DFT results

* the gas-phase dissociative ionization e⁻ + SeOF3 → SeF3⁺ + O + 2 e⁻: CCSD(T)//ωB97X-D3(BJ) (remark: not checked against measurements) 0 K thermochemical threshold energy 11.35 eV
* reaction Ru(cymene)(chd)* → Ru(cyclo[CH2CHCHCHCHCH])(cymene)* + H* on Ru(0001) precovered with 5.7 NH per nm², 1.59 nm² cell, chd: 1,3-cyclohexadiene, cymene: p-cymene: rev-vdW-DF2 (remark: this method missed its lab check on clean surfaces' barriers; any barrier to entering the layer is left out) apparent activation barrier, referenced to the gas-phase reactant -0.26 eV
* InGaZnO4 (IGZO) [P2/m], complex formed by antisite zinc on the gallium sublattice and antisite zinc on the gallium sublattice (Zn_Ga–Zn_Ga), Ga and Zn ordered in rows, charge -1, spin 1/2, about Cs symmetry, nucleus: Zn with 4 O at 1.94 to 2.00 Å, 2.46 Å from the atom with the most spin: DD-PBE0 on HSE06 geometries (remark: the isotropic part lacks core polarization) isotropic part of the zinc-67 hyperfine coupling -24.1 MHz, b(⁶⁷Zn) (hyperfine convention A∥ = a + 2b) 2.95 MHz
* a-InGaZnO (In:Ga:Zn = 1:2:1), O vacancy holding two H (charge +1; as H2; the missing O was bonded to 1 In, 1 Ga and 1 Zn; nearest metals Ga at 2.0 Å, Zn at 2.0 Å, In at 2.9 Å, Ga at 3.1 Å and Ga at 3.2 Å): LAK on r2SCAN geometries (remark: not checked against measurements; a learned potential made the glass; this form is never the stable one in HSE06) rms EPR linewidth ΔB_rms (whole pattern, In, Ga and H hyperfine structure) 83.6 mT, standard deviation of the complete electron paramagnetic resonance line shape from hyperfine coupling to all indium, gallium and hydrogen nuclei but the single largest contributor 10.2 mT, spin participation number divided by the number of atoms in the cell (N ≈ 170) 0.034
* TeCl(NCO) → TeCl + NCO (gas phase): B2GP-PLYP-D3(BJ)//ωB97X-D3(BJ) (remark: not checked against measurements) ΔE_diss(0 K) 2.57 eV
* pristine TiN(100), tricarbonyl(1,3-cyclohexadiene)ruthenium adsorbed on a full inhibitor layer of bis(dimethylamino)dimethylsilane (bound by SiMe2(NMe2)2 → SiC4H12N* + C2H6N*; 1.1 per nm²), 1.78 nm² supercell: transition-state theory on optB88-vdW//r2SCAN+rVV10 (remark: not checked against measurements; with estimated vibrations) E_a(molecular desorption, 250 °C) in the Arrhenius rate law 0.84 eV, log10[k_des,mol (s⁻¹)] at 150 °C 9.8, log10[k_des,mol (s⁻¹)] at 250 °C 11.7, log10[k_des,mol (s⁻¹)] at 350 °C 13.0
* reaction Rh(EtCp)(cod)* → Rh(cyclo[CH2CH2CHCHCH2CHCHCH])(EtCp)* + H* on Rh(111), cod: 1,5-cyclooctadiene: RPBE//rev-vdW-DF2 apparent activation barrier, referenced to the gas-phase reactant 1.19 eV
* wurtzite aluminum nitride [P63mc], oxygen in an interstitial position (O_i), most stable geometry for each charge state: HSE (remark: the same atoms are lower as another defect; not checked against measurements) lowest eigenvalue of the elastic dipole tensor in charge state +1, with the Fermi level at the VBM (positive for lattice expansion) 8.1 eV, intermediate principal double-force moment of the defect (elastic dipole, positive = expansive), charge +1, Fermi level at the top of the valence band 12.0 eV, most positive principal value of the elastic dipole tensor for charge state +1, Fermi level pinned at the VBM (positive for an expansive defect) 21.3 eV
* SiC (silicon carbide) [F-43m], primary C recoil, one 20.6 eV recoil event along [0.17 -1 0.01] in a 184-atom cell at 0 K, 4-fold coordinated by Si, launched 48° from the vector to a bonded neighbour, initial line of flight passing 0.7 Å from the C atom 4.3 Å ahead: r2SCAN molecular dynamics distance of the primary knock-on atom (PKA) from its initial position at 25.39 fs 2.61 Å, distance of the primary knock-on atom (PKA) from its initial position at 35.58 fs 2.77 Å, distance of the primary knock-on atom (PKA) from its initial position at 54.04 fs 3.01 Å, distance of the primary knock-on atom (PKA) from its initial position at 81.94 fs 3.14 Å, distance of the primary knock-on atom (PKA) from its initial position at 120.74 fs 3.49 Å, distance of the primary knock-on atom (PKA) from its initial position at 180.21 fs 3.80 Å
* hydrogen-terminated (001) surface of GaP with 2×2 periodicity, reaction GaCl(g) → GaCl* (adsorption of a growth species), one H on each dimer, 1.18 nm² cell: r2SCAN+rVV10 change in the cell's outward dipole (with the molecule adsorbed, from the slab before adsorption) -0.07 e Å
* NH3 adsorbed on an amorphous Si2N2O surface terminated with 1.7 NH2, 3.4 OH and 3.4 NH groups per nm², intact molecule, surface coverage 0.85 nm^-2: HSE06-D3//r2SCAN+rVV10 (remark: not checked against measurements; one small patch, and a learned potential made the glass; the surface is metastable, as it has a lower form) adsorption energy, negative when adsorption is favourable -0.75 eV
* silanol-terminated SiO2 (α-cristobalite, (101) face) with 4.9 single ≡Si–OH sites per nm², C atom (in a molecule with no bond to the surface; bonded to 3 H and S) of intact adsorbed MeSO3H, 0.61 nm⁻² coverage: HSE06 ΔSCF on r2SCAN+rVV10 geometries (remark: not checked against measurements) shift in carbon 1s binding energy from that of carbon bonded to 3 H and S in methanesulphonic acid vapour -0.84 eV
* isolated neutral Ne–Cu diatomic system, head-on approach along the lowest potential curve found, at the stated c.m. energy: scalar-relativistic LDA (remark: not checked against measurements) r_min(E = 1000 eV) 0.4119 Å, r_min(E = 3000 eV) 0.2696 Å
* gas-phase reaction Ru(chd)(CO)2 + HOSiH2OSiH2OH → RuH(OSiH2OSiH2OH)(chd)(CO)2, second reactant: a molecular model of a pair of neighbouring silanols; surface modeled: silica; chd: 1,3-cyclohexadiene: PW6B95-D3(BJ)//ωB97X-D3(BJ) (remark: not checked against measurements; the new group bends back onto the metal, which a surface may not allow) ΔH_rxn at 298 K -39.0 kJ mol⁻¹
* gaseous Zn(NHMe)2⁺, doublet, cation of: bis(methylamido)zinc: ωB97X-D3(BJ) shortest distance from the central zinc atom to a ligand nitrogen atom 1.769 Å, max. central atom-ligand distance d(Zn-N) 1.872 Å, angle subtended at Zn by two N atoms 179 °
* clean C54-TiSi2(001), reaction [C5H4N]* + Hf(NMe2)4 → NMe2* + [C5H4N]Hf(NMe2)3* (Hf(NMe2)4 = tetrakis(dimethylamido)hafnium) at a full inhibitor layer of pyridine (bound by pyridine → C5H4N* + H*; 3.8 per nm²), 1.57 nm² supercell: optB88-vdW//r2SCAN+rVV10 (remark: not checked against measurements; from a constrained structure, not a true saddle; the slab has a lower form) apparent barrier (transition state vs. separated reactants) 2.57 eV, energy barrier with respect to the adsorbed state 3.50 eV
* Ir-Ta compound Ir3Ta [Pm-3m], complex stacking fault (combined antiphase boundary and intrinsic stacking fault) on (111), R = 1/6[11-2]: r²SCAN (remark: rough) expansion normal to the fault plane 0.01 Å
* reaction ScFCl2(g) → ScCl2(g) + F(g): ωB97M-V//ωB97X-D3(BJ) (remark: not checked against measurements; unsure, as CCSD(T) disagrees) ΔE_diss(0 K) 6.68 eV
* amorphous HfO2 (6.7 F nm⁻²), reaction Hf* + 4 F* + 3 SiCl4(g) → Hf vacancy + HfFCl3(g) + 3 SiFCl3(g) at a top Hf atom (originally bonded to 5 F and 1 O), 1.19 nm² surface cell: RPBE//r2SCAN+rVV10 (remark: r2SCAN+rVV10 missed its lab check on which materials etch; one patch of a glass that a learned potential made; the surface is metastable, as it has a lower form) ΔE_overall per atom removed 0.79 eV
* amorphous solid Rh20Si80, liquid-quenched, without atomic vibrations: r2SCAN + Kubo-Greenwood on PBEsol geometries (remark: this method missed its lab check on glasses; such Si-rich glasses come out far too low; a learned potential made the glass) residual dc resistivity 299 μΩ-cm
* the reaction Ir(MeCp)(cod)* + O* → Ir(cyclo[CCH2CH2CHCHCH2CH2CH])(MeCp)* + OH* on Ir(211), cod: 1,5-cyclooctadiene: r2SCAN+rVV10//rev-vdW-DF2 (remark: this method puts whole depositions too far uphill) energy change of the surface reaction, each species adsorbed on its own -1.37 eV
* gas-phase dissociation GeMe(OH)3 → GeMe(OH)2 + OH: ωB97M-V//ωB97X-D3(BJ) (remark: not checked against measurements) ΔE_diss(0 K) 4.53 eV
* F interstitial in amorphous In-Ga-Zn-O (In:Ga:Zn = 5:1:6), site of a three-coordinate fluoride anion at charge -1, F bound to two Zn atoms at 1.98 and 2.29 Å and one In at 2.14 Å, Fermi energy at the conduction band edge, with respect to ½F2: HISS (remark: a learned potential made the glass; not checked against measurements; one site in one model) E_f (q = -1) -4.28 eV
* regular near-interface Si–Si bond in SiO2/Si0.75Ge0.25(001) (Si0.75Ge0.25 pseudomorphic to Si), 1.6 Å into the Si0.75Ge0.25 from interface 1, total charge 0, reaction: Si-Si + HCl → Si-Cl + H-Si: r²SCAN (remark: one path at one site in one model; more than one step, with one saddle converged; not checked against measurements) E_TS relative to neutral site + HCl(g) 1.90 eV
* gas-phase reaction NF2Cl → NF2 + Cl: PBE0-D3(BJ) interatomic distance from nitrogen to the chlorine atom of the leaving ligand in the reactant 1.753 Å, total Wiberg-Mayer bond index to the leaving ligand 1.00, relaxed force constant of the breaking bond 230 N/m, Bader fragment charge of the leaving ligand before dissociation 0.09 e, unrelaxed electronic dissociation energy 152 kJ mol⁻¹
* 2×1 reconstruction of the clean Si(001) surface, reaction Si2H6(g) → Si2H5* + H* (dissociative adsorption; Si2H5 goes to the Ge atom and H to the Si atom) at neighbouring atoms of two dimers in one row (bare Si and bare Ge), 2.36 nm² surface cell: rev-vdW-DF2//r2SCAN+rVV10 (remark: r2SCAN+rVV10 missed its lab check on barriers; a state with two lone dangling bonds may have a lower, spin-polarized form) activation energy with respect to the adsorbed reactant 0.47 eV, apparent activation energy (TS relative to the separated reactants) -0.11 eV, activation energy for the back reaction 1.51 eV, E_a,overall (largest energy increase from any state to a later one) 0.47 eV
* amorphous In2O3, O atom (bonded to 4 In at 2.07 to 2.31 Å), defect-free, quenched sample 2: r²SCAN (remark: such values missed their lab check; a learned potential made the glass) ¹⁷O C_Q -2.84 MHz, electric field gradient asymmetry parameter 0.82
* EI fragmentation TiCl3(NCO) + e⁻ → [NCO]⁺ + TiCl3 + 2e⁻ (gas phase): PBE0-D3(BJ)//ωB97X-D3(BJ) (remark: not checked against measurements) 0 K thermochemical threshold energy 15.70 eV
* dissociation of adsorbed SiH2I2 into SiHI2* and H* on Si-terminated t-WSi2(112) (tetragonal): harmonic transition-state theory on rev-vdW-DF2 (remark: this method missed its lab check on barriers) log10 of the forward rate coefficient in s⁻¹ at 200 °C 11.1, log10 of the forward rate coefficient in s⁻¹ at 300 °C 11.3, log10 of the forward rate coefficient in s⁻¹ at 400 °C 11.5, log10 of the reverse rate constant in s⁻¹ at 300 °C, per site at unit coverages 0.1, log10 γ at 300 °C, γ = reaction probability per gas-surface collision -0.5
* gaseous acetylene (C2H2), C atom (bonded to H and C; one of 2 alike), one molecule in free space: r2SCAN ΔSCF on r2SCAN+rVV10 geometries C 1s BE (vs. E_vac, one-point calibration to experiment) 291.36 eV, C 1s chemical shift referenced to the carbon atom bonded to 4 H in the free CH4 molecule 0.52 eV, C 1s BE shift, initial-state part (reference: C bonded to 4 H in gas-phase CH4) 0.82 eV, final-state component ΔE_final of the C 1s shift from C bonded to 4 H in CH4 gas -0.30 eV
* ZB ZnS(110) at a coverage of 1 H2S per top-layer Zn (2/3 as H2S*, 1/3 as SH* + H*), band of the scissor of SH2 bonded to Zn (4 modes per cell), cell area 1.2 nm²: GGA-PBEsol (remark: not checked against measurements) infrared intensity per cell for polarization perpendicular to the surface 4.7 km/mol
* Ga on Ta's site in amorphous TaN, mean over sites: PBEsol on r2SCAN geometries (remark: not checked against measurements; a learned potential made the glass; only 1 site gave a value; sites were chosen for an easy hop of the host's atom) E_b(solute–V_Ta), neighbouring pair, positive for attraction 0.60 eV, activation energy offset from tantalum self-diffusion by vacancy hopping (migration energy difference minus vacancy binding energy) -2.09 eV